First-principles data

When CsLiSnBr4Cl2 (C2, No. 5) (-1% equibiaxial strain in (001)) is calculated with r2SCAN meta-GGA, the E_strained − E_unstrained is 0.540 meV per atom and the mean biaxial stress (tension positive) is -0.244 GPa.

When Mg2Cd2Hg2TeS5 (C2, No. 5) (under uniaxial strain of -1.5% in the [010] direction) is calculated with DFT (PBEsol), the E_strained − E_unstrained is 0.397 meV per atom and the σ_uniaxial (tensile > 0) is -0.323 GPa.

We ran DFT (PBEsol) on GeSi7 (I-42m) (+1% biaxial strain in the (001) plane) and found that its E_strained − E_unstrained is 2.045 meV per atom and its mean biaxial stress (tension positive) is 1.595 GPa.

When HfTiSn2C4 (P3m1, No. 156) (-3% equibiaxial strain in (11-20)) is calculated with DFT (PBEsol), the E_strained − E_unstrained is 21.29 meV per atom and the mean biaxial stress (tension positive) is -7.185 GPa.

When Rb2Zn2OSe2 (C2/m, No. 12) (under uniaxial strain of +1% in the [100] direction) is calculated with DFT-LDA, the E_strained − E_unstrained is 0.622 meV per atom and the σ_uniaxial (tensile > 0) is 0.882 GPa.

We ran PET-OMat-S (machine-learned potential) on SiC (C2/m, No. 12) (-3.6% [100] uniaxial strain, lateral dimensions fixed) and found that its E_strained − E_unstrained is 17.80 meV per atom and its σ_uniaxial (tensile > 0) is -14.45 GPa.

When B-Ta2O5 (-1.5% equibiaxial strain in (001)) is calculated with PET-OMAD-S (machine-learned potential), the E_strained − E_unstrained is 4.372 meV per atom and the mean biaxial stress (tension positive) is -3.988 GPa.

When CaMg5Se6 (C2/m) (+1% biaxial strain in the (100) plane, other dimensions held) is calculated with DFT (PBEsol), the E_strained − E_unstrained is 1.919 meV per atom and the mean biaxial stress (tension positive) is 1.428 GPa.

We ran GFN1-xTB (tight binding) on fcc Cu (under uniaxial strain of -1% in the [001] direction) and found that its E_strained − E_unstrained is 0.105 meV per atom and its σ_uniaxial (tensile > 0) is -0.265 GPa.

We ran DFT-LDA on Rb2PdH6 (Fm-3m, No. 225) (under uniaxial strain of +1.6% in the [110] direction) and found that its E_strained − E_unstrained is 0.186 meV per atom and its σ_uniaxial (tensile > 0) is 0.330 GPa.

When CdZn3Se2Te2 (Cm, No. 8) (+2.4% equibiaxial strain in (001)) is calculated with Stillinger-Weber (force field), the E_strained − E_unstrained is 9.528 meV per atom and the mean biaxial stress (tension positive) is 2.321 GPa.

When HgHfCl6 (R-3, No. 148) (under uniaxial strain of +3% in the [0001] direction) is calculated with PET-OMat-S (machine-learned potential), the E_strained − E_unstrained is 2.223 meV per atom and the σ_uniaxial (tensile > 0) is 0.870 GPa.